First-principles data

Q: What does PBEsol give for zirconium incorporated on the molybdenum sublattice in WC-type MoC (site fraction 1/18)?
A: The substitution energy is 0.85 eV.

Task: estimate the PBEsol result for tin incorporated on the gallium sublattice (site 4 of 4) in ordered Ga0.7Al0.3 in P-1 (site fraction 1/28) (remark: doubtful: the cells may differ in a second way, such as a distortion that only some of them made, so their differences needn't come from the stated change).
Answer: substitution energy 0.17 eV

Q: What does vdW-DF2 give for Ga substituting for Pt (next to 3 Se and 3 Te) in Pt5Se6Te4 in P-3m1 (1 in 20) (remark: doubtful: it includes the strain energy of another functional's geometry)?
A: The substitution energy is -0.21 eV.

Task: estimate the SevenNet-0 (machine-learned potential) result for yttrium incorporated on the zirconium sublattice in rock-salt ZrN (site fraction 1/16).
Answer: substitution energy 0.07 eV

Q: What does optB88-vdW give for antimony incorporated on the tellurium sublattice (site 3 of 3) in CdPb5Se3Te3 in P3m1 (site fraction 1/12) (remark: doubtful: it includes the strain energy of another functional's geometry)?
A: The substitution energy is 1.44 eV.

Q: What does PBEsol give for Mo substituting for Zn in chalcopyrite ZnSnAs2 in I-42d (1 in 8)?
A: The substitution energy is 2.25 eV.

Q: What does HSE06 give for Zn substituting for Al in InAlB4N6 in P3m1 (1 in 4) (remark: doubtful: it includes the strain energy of another functional's geometry)?
A: The substitution energy is 3.87 eV.

Task: estimate the PBEsol result for bromine incorporated on the sulfur sublattice in palladium bismuth sulfide (PdBiS) in P213 (site fraction 1/8).
Answer: substitution energy 0.24 eV

Q: What does r2SCAN give for Si substituting for As in Y5As3 in P-31m (1 in 18)?
A: The substitution energy is 1.20 eV.

Task: estimate the r2SCAN+SOC result for scandium incorporated on the aluminum sublattice in tetragonal AlPt3 in P4/mbm (site fraction 1/8) (remark: doubtful: it includes the strain energy of another functional's geometry).
Answer: substitution energy -1.19 eV

Q: What does LDA give for indium incorporated on the tin sublattice in ordered MgSn0.5Ge0.5N2 in Pmn21 (site fraction 1/4) (remark: doubtful: it includes the strain energy of another functional's geometry)?
A: The substitution energy is 1.77 eV.

Q: What does PET-OMat-S (machine-learned potential) give for Zr substituting for Hf in Hf2Zn in I4/mmm (1 in 18)?
A: The substitution energy is -0.01 eV.

Task: estimate the MACE-MPA-0 (machine-learned potential) result for calcium incorporated on the cadmium sublattice in chalcopyrite SnCdP2 in I-42d (site fraction 1/8).
Answer: substitution energy -1.10 eV

Task: estimate the r2SCAN+SOC result for arsenic incorporated on the aluminum sublattice in AlTi2N MAX phase (site fraction 1/8).
Answer: substitution energy -0.10 eV

Task: estimate the AM05 result for silicon incorporated on the arsenic sublattice in MgBaAsF in P4/nmm (site fraction 1/8) (remark: doubtful: it includes the strain energy of another functional's geometry).
Answer: substitution energy 2.49 eV

Q: What does HSE06 give for lithium incorporated on the silicon sublattice in AlB2-type YSi2 (site fraction 1/16)?
A: The substitution energy is -1.29 eV.

Task: estimate the r2SCAN result for lutetium incorporated on the scandium sublattice (site 1 of 3) in Sc5IrZn4 intermetallic in P4/mmm (site fraction 1/20).
Answer: substitution energy 0.13 eV

Task: estimate the r2SCAN result for phosphorus incorporated on the bismuth sublattice in LaNiBi intermetallic in P63/mmc (site fraction 1/12).
Answer: substitution energy -1.54 eV

Q: What does r2SCAN give for Pd substituting for Zr in ZrB2 in P-3m1 (1 in 18)?
A: The substitution energy is 5.31 eV.

Task: estimate the BEEF-vdW result for rhodium incorporated on the nickel sublattice in nickel aluminum oxide (NiAl2O4) in I41/amd (site fraction 1/4) (remark: doubtful: it includes the strain energy of another functional's geometry).
Answer: substitution energy 2.14 eV

Task: estimate the PBEsol result for Sn substituting for Si in BaSiO3 in P212121 (1 in 8).
Answer: substitution energy 5.02 eV

Q: What does PBEsol give for Au substituting for Pd in La4PdZn in P4/mcc (1 in 4)?
A: The substitution energy is 0.06 eV.

Q: What does HSE06 give for silicon incorporated on the boron sublattice in LiBC4N4 in P-43m (site fraction 1/4) (remark: doubtful: it includes the strain energy of another functional's geometry)?
A: The substitution energy is 3.62 eV.

Q: What does r2SCAN give for iron incorporated on the platinum sublattice in Ca2Pt3Sn intermetallic in R-3m (site fraction 1/12) (remark: doubtful: it includes the strain energy of another functional's geometry)?
A: The substitution energy is 1.69 eV.

Q: What does HSE06 give for arsenic incorporated on the selenium sublattice (site 1 of 3) in beryllium zinc selenide (Be2ZnSe3) in Cc (site fraction 1/18) (remark: doubtful: it includes the strain energy of another functional's geometry)?
A: The substitution energy is 2.53 eV.

Q: What does PET-OMat-S (machine-learned potential) give for cadmium incorporated on the yttrium sublattice in fergusonite NbYO4 (site fraction 1/4)?
A: The substitution energy is 8.54 eV.

Task: estimate the PBEsol result for indium incorporated on the silicon sublattice in CuLa3SiS7 in P63 (site fraction 1/4).
Answer: substitution energy 1.93 eV

Q: What does HSE06 give for indium incorporated on the palladium sublattice (8-fold site) in strontium calcium palladium antimonide (Sr2CaPd3Sb4) in C222 (site fraction 1/9)?
A: The substitution energy is 0.24 eV.

Task: estimate the r2SCAN+D3(BJ)-ATM result for silver incorporated on the strontium sublattice in strontium aluminum oxide (SrAl4O7) in C2/c (site fraction 1/4).
Answer: substitution energy 8.16 eV

Q: What does MACE-MPA-0 (machine-learned potential) give for arsenic incorporated on the sulfur sublattice (next to 1 Cu, 1 Mn and 2 Zr) in copper manganese zirconium sulfide (CuMnZrS4) in Imma (site fraction 1/16)?
A: The substitution energy is 1.61 eV.

Task: estimate the r2SCAN result for copper incorporated on the aluminum sublattice in L21 AlCo2Ta (site fraction 1/8).
Answer: substitution energy 1.98 eV

Q: What does PBEsol give for germanium incorporated on the phosphorus sublattice (site 1 of 2) in Ga6P5As in P31m (site fraction 1/15) (remark: doubtful)?
A: The substitution energy is 1.48 eV.